formula & system & functional & remark & result \\
\hline
solid Hf(C8H13O3)2(OiPr)2 (C8H13O3 has SMILES CC([O-])=CC(=O)OC(C)(C)C) & 2 formula units per primitive cell of the C2/c molecular crystal & rev-vdW-DF2 & this method missed its lab check on differences between like compounds; melting and decomposition are ignored; this method overstates metal-organics' vapor pressures, on average over tenfold; this functional's sublimation energies depend on the pseudopotentials & decimal logarithm of the saturated vapour pressure in Pa at 100 °C 0.0 \\
Lu(iPr-guan)3 in the solid state & hypothetical molecular crystal, P-1, primitive cell containing 2 f.u., structure prototype: the Er analog & rev-vdW-DF2 & this method missed its lab check on differences between like compounds; melting and decomposition are ignored; this method overstates metal-organics' vapor pressures, on average over tenfold; this functional's sublimation energies depend on the pseudopotentials & decimal logarithm of the saturated vapour pressure in Pa at 25 °C -7.5; decimal logarithm of the saturated vapour pressure in Pa at 150 °C 0.1; decimal logarithm of the saturated vapour pressure in Pa at 200 °C 2.0; decimal logarithm of the saturated vapour pressure in Pa at 250 °C 3.5; temperature for a sublimation pressure of 1 Torr 478 K \\
solid Mo(C2HF2N)(CO)5 (C2HF2N has SMILES [C-]#[N+]C(F)F) & hypothetical molecular crystal, P-1, primitive cell containing 2 f.u., structure prototype: the Cr analog & rev-vdW-DF2 & this method missed its lab check on differences between like compounds; melting and decomposition are ignored; this method overstates metal-organics' vapor pressures, on average over tenfold; a very soft mode may overstate the entropy and pressure; this functional's sublimation energies depend on the pseudopotentials & decimal logarithm of the saturated vapour pressure in Pa at -25 °C 1.3 \\
solid Ru(C5Me5)(CO)2Cl & molecular solid, space group P-1, 2 f.u. per primitive cell, ordered approximation to the disordered crystal & r²SCAN-D4//rev-vdW-DF2 & the same calculation in rev-vdW-DF2 missed its lab check on differences between like compounds; melting and decomposition are ignored; this method overstates metal-organics' vapor pressures, on average over tenfold & decimal logarithm of the saturated vapour pressure in Pa at 25 °C -1.3; decimal logarithm of the saturated vapour pressure in Pa at 75 °C 1.2; decimal logarithm of the saturated vapour pressure in Pa at 125 °C 3.1; decimal logarithm of the saturated vapour pressure in Pa at 175 °C 4.6; temperature for a sublimation pressure of 1 Torr 370 K \\
solid Fe(C6H6O)(CO)3 (C6H6O has SMILES C=c1ccoc1=C) & 4 formula units per primitive cell of the P2/c molecular crystal & r²SCAN+rVV10//rev-vdW-DF2 & the same calculation in rev-vdW-DF2 missed its lab check on differences between like compounds; melting and decomposition are ignored & decimal logarithm of the saturated vapour pressure in Pa at -25 °C -1.5; decimal logarithm of the saturated vapour pressure in Pa at 25 °C 1.4; decimal logarithm of the saturated vapour pressure in Pa at 75 °C 3.4; temperature for a sublimation pressure of 1 Torr 314 K \\
solid Cu3(C5HF6N2)3 (C5HF6N2 has SMILES FC(F)(F)c1cc(C(F)(F)F)[n-]n1) & 2 formula units per primitive cell of the P-1 molecular crystal & PBE0-D4//rev-vdW-DF2 & the same calculation in rev-vdW-DF2 missed its lab check on differences between like compounds; melting and decomposition are ignored; this method overstates metal-organics' vapor pressures, on average over tenfold; a very soft mode may overstate the entropy and pressure & decimal logarithm of the saturated vapour pressure in Pa at 125 °C 1.1; decimal logarithm of the saturated vapour pressure in Pa at 175 °C 3.2; decimal logarithm of the saturated vapour pressure in Pa at 225 °C 4.8 \\
solid Cu(C13H25N2)(C8H18Si2) (C13H25N2 has SMILES CC(=CC(C)=NCC(C)C)[N-]CC(C)C, C8H18Si2 has SMILES C[Si](C)(C)C#C[Si](C)(C)C) & 2 formula units per primitive cell of the P-1 molecular crystal & r²SCAN+rVV10//rev-vdW-DF2 & the same calculation in rev-vdW-DF2 missed its lab check on differences between like compounds; melting and decomposition are ignored; a very soft mode may overstate the entropy and pressure & decimal logarithm of the saturated vapour pressure in Pa at 100 °C -0.8 \\
solid Re(C8H7)(CO)3 (C8H7 has SMILES C1=Cc2ccc[c-]2C1) & 2 formula units per primitive cell of the P-1 molecular crystal & PBE0-D4//rev-vdW-DF2 & the same calculation in rev-vdW-DF2 missed its lab check on differences between like compounds; melting and decomposition are ignored; this method overstates metal-organics' vapor pressures, on average over tenfold; a very soft mode may overstate the entropy and pressure & decimal logarithm of the saturated vapour pressure in Pa at 25 °C 0.2; decimal logarithm of the saturated vapour pressure in Pa at 75 °C 2.6; decimal logarithm of the saturated vapour pressure in Pa at 125 °C 4.3; temperature for a sublimation pressure of 1 Torr 338 K \\
crystalline Ga(1,1,1,5,5,5-hexafluoropentane-2,4-dionato)3 & hypothetical molecular crystal, P21/c, primitive cell containing 4 f.u., structure prototype: the Cr analog & PBE0-D4//rev-vdW-DF2 & the same calculation in rev-vdW-DF2 missed its lab check on differences between like compounds; melting and decomposition are ignored; this method overstates metal-organics' vapor pressures, on average over tenfold; a very soft mode may overstate the entropy and pressure & decimal logarithm of the saturated vapour pressure in Pa at 0 °C 1.7 \\
solid C12H37B2N5Si2 (SMILES CN(C)B(N[Si](C)(C)C)N(B(N(C)C)N(C)C)[Si](C)(C)C) & molecular crystal, space group P21/c, 4 formula units per primitive cell & r²SCAN+rVV10//rev-vdW-DF2 & the same calculation in rev-vdW-DF2 missed its lab check on differences between like compounds; melting and decomposition are ignored & decimal logarithm of the saturated vapour pressure in Pa at 25 °C -2.9; decimal logarithm of the saturated vapour pressure in Pa at 75 °C 0.0; decimal logarithm of the saturated vapour pressure in Pa at 125 °C 2.2; decimal logarithm of the saturated vapour pressure in Pa at 175 °C 3.9; temperature for a sublimation pressure of 1 Torr 396 K \\
solid Ba(C14H23)2(thf) (C14H23 has SMILES CC(C)c1cc(C(C)C)c(C(C)C)[cH-]1) & hypothetical molecular crystal, C2/c, primitive cell containing 2 f.u., structure prototype: the Sr analog & r²SCAN-D4//rev-vdW-DF2 & the same calculation in rev-vdW-DF2 missed its lab check on differences between like compounds; melting and decomposition are ignored; this method overstates metal-organics' vapor pressures, on average over tenfold & decimal logarithm of the saturated vapour pressure in Pa at 25 °C -7.0; decimal logarithm of the saturated vapour pressure in Pa at 200 °C 3.2; decimal logarithm of the saturated vapour pressure in Pa at 250 °C 4.8; decimal logarithm of the saturated vapour pressure in Pa at 300 °C 6.2; temperature for a sublimation pressure of 1 Torr 445 K \\
solid Mo(C5H8N2)(CO)5 (C5H8N2 has SMILES Cn1[c-][n+](C)cc1) & molecular crystal, space group Cc, 4 formula units per primitive cell, hypothetical packing copied from the Cr analogue & r²SCAN+rVV10//rev-vdW-DF2 & the same calculation in rev-vdW-DF2 missed its lab check on differences between like compounds; melting and decomposition are ignored & decimal logarithm of the saturated vapour pressure in Pa at 25 °C -2.4; decimal logarithm of the saturated vapour pressure in Pa at 75 °C 0.5; decimal logarithm of the saturated vapour pressure in Pa at 125 °C 2.6; temperature for a sublimation pressure of 1 Torr 385 K \\
Ru(GeCl$_3$)$_2$(CO)$_4$(cr) & 2 formula units per primitive cell of the P21/c molecular crystal & r²SCAN-D4//rev-vdW-DF2 & the same calculation in rev-vdW-DF2 missed its lab check on differences between like compounds; melting and decomposition are ignored; this method overstates metal-organics' vapor pressures, on average over tenfold; a very soft mode may overstate the entropy and pressure & decimal logarithm of the saturated vapour pressure in Pa at 25 °C -0.2; decimal logarithm of the saturated vapour pressure in Pa at 50 °C 1.2; decimal logarithm of the saturated vapour pressure in Pa at 100 °C 3.4; decimal logarithm of the saturated vapour pressure in Pa at 150 °C 5.1; temperature for a sublimation pressure of 1 Torr 342 K \\
solid Au2(C10H17N2)2 (C10H17N2 has SMILES CC1(C)CC2CC(C)(C)[N-]C2=N1) & molecular solid, SG Pbca, 4 f.u./cell & r²SCAN-D4//rev-vdW-DF2 & the same calculation in rev-vdW-DF2 missed its lab check on differences between like compounds; melting and decomposition are ignored; this method overstates metal-organics' vapor pressures, on average over tenfold & decimal logarithm of the saturated vapour pressure in Pa at 25 °C -8.9; decimal logarithm of the saturated vapour pressure in Pa at 250 °C 2.1; decimal logarithm of the saturated vapour pressure in Pa at 300 °C 3.4; decimal logarithm of the saturated vapour pressure in Pa at 350 °C 4.4; temperature for a sublimation pressure of 1 Torr 524 K \\
solid Co(C7H10N2)2(C8H5F3NO)2 (C7H10N2 has SMILES CN(C)c1ccncc1, C8H5F3NO has SMILES [O-]C(=Cc1ccccn1)C(F)(F)F) & molecular solid, space group: P-1, formula units per primitive cell: 1 & r²SCAN+rVV10//rev-vdW-DF2 & the same calculation in rev-vdW-DF2 missed its lab check on differences between like compounds; melting and decomposition are ignored; a free molecule has an imaginary mode; a very soft mode may overstate the entropy and pressure & decimal logarithm of the saturated vapour pressure in Pa at 25 °C -20.2; decimal logarithm of the saturated vapour pressure in Pa at 275 °C -1.1; decimal logarithm of the saturated vapour pressure in Pa at 325 °C 0.8; decimal logarithm of the saturated vapour pressure in Pa at 375 °C 2.4; temperature for a sublimation pressure of 1 Torr 640 K \\
solid Fe(C8H7F3NOS)2(OtBu) (C8H7F3NOS has SMILES Cc1nc(C=C([O-])C(F)(F)F)sc1C) & 2 formula units per primitive cell of the P-1 molecular crystal & r²SCAN+rVV10//rev-vdW-DF2 & the same calculation in rev-vdW-DF2 missed its lab check on differences between like compounds; melting and decomposition are ignored; a very soft mode may overstate the entropy and pressure & decimal logarithm of the saturated vapour pressure in Pa at 25 °C -13.1; decimal logarithm of the saturated vapour pressure in Pa at 175 °C -1.9; decimal logarithm of the saturated vapour pressure in Pa at 225 °C 0.3; decimal logarithm of the saturated vapour pressure in Pa at 275 °C 2.0; temperature for a sublimation pressure of 1 Torr 551 K \\